Sr2Au6Si3 in P-62m / DFT (r2SCAN) / ρ: 10.47 g/cm³ / energy relative to the most stable decomposition products: 33 meV/atom / cohesive energy per atom: 3.98 eV per atom / DOS at EF: 0.46 per eV per atom
Ni5Hf3(310) in Cmcm, no spin / DFT (r2SCAN) / surface energy per unit area: 2.21 J m-2